DFT results

cubic Se$_5$SrZn$_4$ (P2$_1$3, no. 198), face: (2 1 1)
functional: a learned potential, on slabs that it relaxed and DFT didn't
weighted surface energy ⟨γ⟩ from the Wulff construction (slabs optimised with an ML potential, not with DFT): 0.55 J m-2
surface area share of the dominant form in the equilibrium morphology (slabs relaxed by ML potential, not DFT): 70 %
equilibrium morphology flatness from MLFF-optimised slabs without DFT re-optimisation: 1
Wulff shape elongation (MLIP-relaxed slabs, no DFT relaxation): 1
sphericity Ψ of the Wulff construction from slabs optimized with a machine-learned interatomic potential and not with DFT: 0.94
proportion of the equilibrium habit covered by {211} faces, based on MLP-relaxed slabs without DFT re-relaxation: 0.00 %

trigonal AgSmTe$_2$ (P3m1, no. 156)
functional: HSE
remark: 4f levels left out
calculated band gap: 1.60 eV

triclinic Bi$_7$ILa$_7$O$_{32}$Pm (P1, no. 1)
functional: GGA-PBEsol
formation energy: -1.99 eV/atom

cubic GaNY$_3$ (Pm$\bar{3}$m, no. 221)
functional: r²SCAN+rVV10
net spin moment: 0.00 μ_B/atom

orthorhombic O$_6$RbW$_2$(201) surface (Pmma, no. 51)
functional: r²SCAN
surface energy: 0.76 J m-2

orthorhombic Ni$_6$Pt$_5$Ru (Pmmm, no. 47)
functional: r²SCAN
maximum local magnetic moment: 1.62 μ_B
saturation magnetization: 0.64 T
modulus of the electron spin polarization P(E$_F$): 45 %
energy of the lowest non-ferromagnetic order relative to the ferromagnetic state: 30 meV per magnetic atom

triclinic Cs$_2$PtSTe$_2$ (P$\bar{1}$, no. 2)
functional: r²SCAN+rVV10
cell volume per atom: 36.1 Å³ per atom

PrC12Br2 (Imma)
functional: r²SCAN+rVV10
mass density: 3.34 g/cm^3
energy above the convex hull of competing phases: 50 meV/atom
N(E$_F$): 0.13 per eV per atom

orthorhombic ordered CaGa$_{1.75}$Al$_{0.25}$O$_4$ (Pmn2$_1$, no. 31)
functional: r²SCAN
mass density: 5.44 g/cm^3
energy above the convex hull of competing phases: 12 meV/atom
cohesive energy of the solid: 5.31 eV/atom

hexagonal GeLa$_3$LiS$_7$ (P6$_3$, no. 173)
functional: r²SCAN+rVV10
mass density: 4.44 g/cm^3
energy above the convex hull of competing phases: -37 meV/atom
cohesive energy of the solid: 5.28 eV/atom
lab value: density 4.442 g/cm³ (hexagonal, X-ray density)

trigonal CaF$_2$NNaSr (P3m1, no. 156)
functional: r²SCAN
mass density: 3.59 g/cm^3
energy above the convex hull of competing phases: 39 meV/atom
cohesive energy of the solid: 4.31 eV/atom

Ba4Mo3O12(SeO3) (P1)
functional: r²SCAN
bulk modulus B$_0$: 55 GPa

orthorhombic thallium tetrachlorozincate(210) surface (Pnma, no. 62)
functional: r²SCAN+rVV10
surface energy: 0.23 J m-2

orthorhombic Ga$_{16}$Ir$_{15}$ (Cmmm, no. 65), neutral iridium vacancy (V$_{Ir}$), Ir-rich growth conditions
functional: r²SCAN
defect formation energy: 0.02 eV

orthorhombic AlLaSiZn$_2$(110) surface (Imm2, no. 44)
functional: r²SCAN+rVV10
work function Φ: 3.80 eV

monoclinic BiCaNa$_3$O$_5$ (C2/m, no. 12)
functional: r²SCAN+rVV10
net spin moment: 0.00 μ_B/atom

orthorhombic BBe$_4$CuTe$_6$ (C222, no. 21)
functional: HSE06 with spin-orbit coupling
difference between the direct and fundamental band gaps (HSE06+SOC): 0.00 eV
SOC-induced band gap narrowing (HSE06): 0.24 eV

Si2BP (I-42d), (114) surface
functional: r²SCAN
remark: may be polar
surface energy: 1.76 J m-2

Ge11Si5O32 (Cmmm)
functional: r²SCAN
minimum VB1–VB2 splitting over states near the VBM: 0.34 eV
effective hole mass m$_h$* along the direction of smallest mass: 1.37 m_0
VB1–VB2 splitting at the VBM: 0.39 eV

monoclinic F$_6$Li$_2$V (P2/m, no. 10)
functional: r²SCAN+rVV10
net spin moment: 0.00 μ_B/atom

monoclinic CuIn$_{17}$S$_{36}$Sb$_6$(102) surface (Pm, no. 6)
functional: r²SCAN
remark: may be polar
surface energy: 0.24 J m-2

orthorhombic Ni$_2$Pd$_3$W$_2$ (Immm, no. 71)
functional: r²SCAN
formation energy: 0.00 eV/atom

V4Au2C3 (C2/m)
functional: r²SCAN
formation energy: -0.51 eV/atom

triclinic AsGe$_{15}$MoSi$_{31}$Sn$_{16}$ (P1, no. 1)
functional: HSE
calculated band gap: 0.72 eV